Pca2₁ Hf0.5Zr0.5O2 with 6.25% Ge on the cation sites, epitaxial constraint: polar phase (111), biaxial strain 0%, orientation of lowest energy for this phase, 1 SQS, Hf15Zr15Ge2O64 | HSE06 on r²SCAN+rVV10 geometries (remark: not checked against measurements) | computed VBM–CBM gap (counting any defect levels) 5.56 eV
polar orthorhombic (Pca21) ZrO2 with Mg on 3.12% of the cation sites and compensating vacancies on 1.56% of the O sites, (111) film at -2% biaxial strain, one quasi-random Zr31MgO63 cell, uniform polarization reversal through the tetragonal structure | HSE06 on r²SCAN+rVV10 geometries | computed VBM–CBM gap (at the transition state) 5.29 eV
Yb-doped wurtzite AlN with Yb on 16.7% of cation sites, fully relaxed, single Al40Yb8N48 SQS | hybrid DFT (HSE06) (remark: this method missed its lab check; 4f levels left out) | computed VBM–CBM gap (counting any defect levels) 4.83 eV
SrSnO3 ilmenite, unstressed R-3 structure | HSE06 on r²SCAN+rVV10 geometries (remark: not checked against measurements; the ilmenite-type cell's phonons weren't tested) | computed VBM–CBM gap 4.60 eV
Gd-doped zinc-blende Al0.83Sc0.17N (16.7% of cations replaced), fully relaxed, single Al32Sc8Gd8N48 SQS | HSE06 on r²SCAN+rVV10 geometries (remark: this method missed its lab check; 4f levels left out) | computed VBM–CBM gap (counting any defect levels) 3.75 eV
strontium-doped tetragonal ZrO2 (P42/nmc) with a dopant cation fraction of 6.25%, compensating oxygen vacancies at a site fraction of 3.12% and the dopants filling neighboring cation planes one by one along the polar phase's c direction, Zr30Sr2O62 periodic cell, no epitaxial constraint, relaxed lattice | r²SCAN+rVV10 (remark: not checked against measurements; the tetragonal cell is distorted, and is tetragonal only on average) | computed VBM–CBM gap (counting any defect levels) 4.19 eV
layered hexagonal (held flat) GaN with In on 33.3% of the cation sites, clamped to the wurtzite phase's (0001) plane at +3% biaxial strain, one quasi-random Ga32In16N48 cell | HSE06 on r²SCAN+rVV10 geometries (remark: this method missed its lab check) | computed VBM–CBM gap (counting any defect levels) 2.05 eV
polar orthorhombic HfO2 whose cation sites are 6.25% Al and 3.12% Si, with 1.56% of the O sites vacant to compensate, mechanically free, single SQS configuration Hf29Al2SiO63, uniform polarization flip, spacer layers turn polar and polar layers turn into spacers | HSE06 on r²SCAN+rVV10 geometries (remark: the band's highest image may be no saddle) | computed VBM–CBM gap (at the transition state) 5.46 eV
polar orthorhombic ZrO2 (space group 29) with cation-site Ba at 3.12% and compensating O vacancies on 1.56% of the O sublattice, (111)-oriented film at 0% epitaxial strain, biaxial, one Zr31BaO63 special quasirandom structure, uniform switching through the Pbcm phase, oxygen ions passing through the cation planes | HSE06 on r²SCAN+rVV10 geometries | computed VBM–CBM gap (at the transition state) 4.97 eV
Gd-substituted m-phase HfO2 (P21/c) with a Gd cation fraction of 12.5% and a compensating O-vacancy fraction of 3.12%, fully relaxed, single Hf28Gd4O62 SQS | HSE06 on r²SCAN+rVV10 geometries (remark: not checked against measurements; 4f levels left out) | computed VBM–CBM gap (counting any defect levels) 5.32 eV
anatase TiO2 with 4 Si for Ti in 8 formula units, one quasi-random cell, stress-free, space group P2221 | HSE06 on r²SCAN+rVV10 geometries (remark: not checked against measurements) | computed VBM–CBM gap 3.43 eV
cubic rocksalt (B1) GaN doped with germanium on 18.8% of the cation sites, charge-balanced by vacancies on 6.25% of the cation sites, fully relaxed, single Ga36Ge9N48 SQS | DFT (LDA) (remark: the same calculation in HSE06 missed its lab check) | computed VBM–CBM gap (counting any defect levels) 0.89 eV
monoclinic Hf0.5Zr0.5O2, space group P21/c, with Ge substituted on 25% of the cation sublattice, fully relaxed, single Hf12Zr12Ge8O64 SQS | hybrid DFT (HSE06) (remark: not checked against measurements; the monoclinic phase is strongly distorted) | computed VBM–CBM gap (counting any defect levels) 5.08 eV
the 180° domain wall on (100) in polar orthorhombic (Pca21) HfO2, with the tetragonal pattern kept and the polar layers in register | HSE06 on r²SCAN+rVV10 geometries (remark: not checked against measurements) | computed VBM–CBM gap (of a single domain, on the supercell's k-mesh) 6.10 eV | computed VBM–CBM gap (with the walls, on the supercell's k-mesh) 5.98 eV | VBM energy measured from the VBM of a single domain 0.06 eV | change in conduction band minimum from the single-domain value -0.07 eV
Y- and Ta-codoped o-ZrO2 (Pca2₁), Y at 6.25% and Ta at 6.25% of the cation sublattice, cell relaxed to zero stress, single Zr28Y2Ta2O64 SQS, all units switched together via the tetragonal structure | HSE06 on r²SCAN+rVV10 geometries | computed VBM–CBM gap (at the transition state) 5.44 eV
Cd-substituted m-phase Hf0.5Zr0.5O2 (P21/c) with a Cd cation fraction of 6.25% and a compensating O-vacancy fraction of 3.12%, fully relaxed, single Hf15Zr15Cd2O62 SQS | HSE06 on r²SCAN+rVV10 geometries (remark: not checked against measurements) | computed VBM–CBM gap (counting any defect levels) 5.04 eV
wurtzite AlN with Ca on 8.33% of the cation sites and V on 4.17% of the cation sites, stress-free, one quasi-random Al42Ca4V2N48 cell, lowest unconstrained path found for polarization reversal in 48 formula units | HSE06 on r²SCAN+rVV10 geometries | computed VBM–CBM gap (at the transition state) 2.29 eV
ZnO in the wurtzite structure with 2.08% of its O atoms removed without charge compensation, Zn48O47 periodic cell, no epitaxial constraint, relaxed lattice | r²SCAN+rVV10 (remark: the same calculation in HSE06 missed its lab check) | computed VBM–CBM gap (counting any defect levels) 1.61 eV
rock salt AlN with Gd on 8.33% of the cation sites, stress-free, one quasi-random Al44Gd4N48 cell | HSE06 on r²SCAN+rVV10 geometries (remark: this method missed its lab check; 4f levels left out) | computed VBM–CBM gap (counting any defect levels) 3.83 eV
perovskite SrTiO3 with 1 La for Sr and 1 Ga for Ti in 8 formula units, one quasi-random cell, stress-free, space group P1 | DD-PBE0 on r²SCAN+rVV10 geometries (remark: not checked against measurements; its symmetry isn't settled) | computed VBM–CBM gap 3.53 eV
bilayer of WSSe (S-W-Se from the bottom) in AbA BcB stacking, stacking written from the bottom layer up, anion sites capitalized | r²SCAN+rVV10 (remark: not checked against measurements) | computed VBM–CBM gap 1.10 eV
polar orthorhombic (Pca21) HfO2 with Si on 6.25% of the cation sites and uncompensated vacancies on 1.56% of the O sites, stress-free, one quasi-random Hf30Si2O63 cell, uniform polarization reversal through the tetragonal structure | HSE06 on r²SCAN+rVV10 geometries (remark: the tetragonal structure is distorted) | computed VBM–CBM gap (at the transition state) 2.63 eV
anti-aligned PtS2 bilayer in the AbC AcB registry, P = 4 GPa along the layer normal, ABC notation starting at the bottom, uppercase for anion sites | HSE06 on r²SCAN+rVV10 geometries (remark: not checked against measurements) | computed VBM–CBM gap 1.65 eV
tetragonal (P42/nmc) HfO2 co-doped with 12.5 at.% Ga and 12.5 at.% Nb (cation basis), fully relaxed, single Hf24Ga4Nb4O64 SQS | hybrid DFT (HSE06) (remark: not checked against measurements; the tetragonal cell is distorted, and is tetragonal only on average) | computed VBM–CBM gap (counting any defect levels) 4.93 eV